Calculated properties

* F-43m BP host with carbon incorporated at 1.56% of the phosphorus lattice positions (6.7×10²⁰ cm⁻³), periodic neutral impurities, r2SCAN lattice of the undoped host, spin-orbit coupling neglected: r²SCAN (remark: not checked against measurements) Ω_cell × rms hole–dopant matrix element Mkk′ for k and k′ 0.60 Å⁻¹ apart at 0.33 eV from the band edge 15 eV Å³
* InP (space group F-43m) doped with Hg to 1.2×10²¹ cm⁻³ (6.25% substitution of In), neutral dopants in a periodic supercell, lattice constants fixed at the undoped r2SCAN+rVV10 values, without SOC: HSE06 on r²SCAN geometries (remark: not checked against measurements) Ω_cell × rms hole–dopant matrix element Mkk′ for k and k′ 0.76 Å⁻¹ apart at 0.25 eV from the band edge 100 eV Å³
* 2H-MoS₂ (P63/mmc) with a substitutional As_S density of 5.8×10²⁰ cm⁻³ (1.56% of the S sublattice), layered bulk crystal, periodic neutral dopants, pristine r2SCAN+rVV10 cell, no SOC: HSE06 on r²SCAN+rVV10 geometries (remark: not checked against measurements) Ω_cell × rms hole–dopant matrix element Mkk′ for k and k′ 0.57 Å⁻¹ apart at 0.48 eV from the band edge 82 eV Å³
* InAlP₂ (P-4m2) doped with cadmium to 3.4×10²⁰ cm⁻³ (3.12% of the aluminum sites), ordered alloy, neutral dopants in a periodic supercell, undoped r2SCAN lattice parameters, without SOC: LAK on r²SCAN geometries (remark: not checked against measurements) Ω_cell × rms hole–dopant matrix element Mkk′ for k and k′ 0.48 Å⁻¹ apart at 0.17 eV from the band edge 170 eV Å³
* BAs (F-43m) with Si on 3.12% of the As sites (1.1×10²¹ cm⁻³), periodic array of neutral dopants, at the undoped r2SCAN lattice, no spin-orbit coupling: r²SCAN (remark: not checked against measurements) Ω_cell × rms hole–dopant matrix element Mkk′ for k and k′ 0.66 Å⁻¹ apart at 0.48 eV from the band edge 42 eV Å³
* GaAlAs₂ (P-4m2) doped with carbon to 3.4×10²⁰ cm⁻³ (1.56% of the arsenic sites), ordered alloy, neutral dopants in a periodic supercell, undoped r2SCAN lattice parameters, without SOC: TASK on r²SCAN geometries (remark: not checked against measurements) Ω_cell × rms hole–dopant matrix element Mkk′ for k and k′ 0.48 Å⁻¹ apart at 0.17 eV from the band edge 9 eV Å³